Computed values

Calculations on Cl(ads) on the Si-terminated (011) face of IrSi (with b < a < c, Cl loading of 1.3 atoms/nm², in its most stable site) with rev-vdW-DF2 yield a Cl vibrational frequency (lowest of three modes, frozen lattice) of 72 1/cm, a median of the three chlorine vibration frequencies in the rigid-lattice approximation of 86 1/cm and a Cl vib. freq. (fixed host, max. of 3 modes) of 328 1/cm.